Task: estimate the r²SCAN result for Mn$_{4}$InCo$_{7}$Si$_{4}$ [Fd-3m] (widely separated impurity pair).
Answer: N(E) within ~0.4 eV of E$_{F}$ 0.288 states/eV per atom, spin polarization ratio near the Fermi energy 37.93 %, net spin magnetisation per cell 43.08 Bohr magnetons and maximum site-projected spin moment 3.423 Bohr magnetons

Q: What does GGA-PBEsol give for Na at the Ta position (Na$_{\mathrm{Ta}}$) in cubic Laves phase TaCr$_{2}$ (sublattice concentration 1/8)?
A: The N(E) within ~0.4 eV of E$_{F}$ is 0.808 states/eV per atom.

Task: estimate the r²SCAN result for Au$_{4}$Ag$_{7}$Sb [C2/m].
Answer: N(E) within ~0.4 eV of E$_{F}$ 0.245 states/eV per atom

Q: What does DFT-LDA give for As substituting for Si (site 3 of 3) in 5H-CaAlSi [P-6m2] (1 in 20)?
A: The N(E) within ~0.4 eV of E$_{F}$ is 0.343 states/eV per atom.

Q: What does optB88-vdW give for Pb substituting for Ga (2-fold site) in ScNiGa4 [P21/m] (1 in 16)?
A: The N(E) within ~0.4 eV of E$_{F}$ is 0.339 states/eV per atom.

Q: What does GGA-PBEsol give for Pt substituting for Rh (site 2 of 5) in CrFeRh14 [P4/mmm] (1 in 28)?
A: The N(E) within ~0.4 eV of E$_{F}$ is 1.228 states/eV per atom, the spin polarization ratio near the Fermi energy is 7.78 %, the net spin magnetisation per cell is 6.911 Bohr magnetons and the maximum site-projected spin moment is 2.808 Bohr magnetons.

Task: estimate the rev-vdW-DF2 result for MgPd$_{6}$Ga$_{8}$ [R-3].
Answer: N(E) within ~0.4 eV of E$_{F}$ 0.288 states/eV per atom

Q: What does r²SCAN+SOC give for LaAg$_{3}$Zn$_{2}$ [P6$_{3}$/mmc]?
A: The N(E) within ~0.4 eV of E$_{F}$ is 0.466 states/eV per atom.

Q: What does GGA-PBEsol give for neutral interstitial O (O$_{\mathrm{i}}$) in Sr$_{3}$Pd [Cmcm] (24 atoms per supercell)?
A: The N(E) within ~0.4 eV of E$_{F}$ is 0.611 states/eV per atom.

Q: What does HSE give for CaAuBi [Cmc21] (remark: doubtful: the average over energy may be far from the value at the Fermi level itself, and can even change the other way)?
A: The N(E) within ~0.4 eV of E$_{F}$ is 0.108 states/eV per atom.

Q: What does HISS give for Ta$_{2}$AlC MAX phase?
A: The N(E) within ~0.4 eV of E$_{F}$ is 0.253 states/eV per atom.

Q: What does r²SCAN give for a neutral Al vacancy defect (Vac$_{\mathrm{Al}}$) in NiGa$_{2}$Al [P2$_{1}$/m] (24 atoms per supercell)?
A: The N(E) within ~0.4 eV of E$_{F}$ is 0.298 states/eV per atom.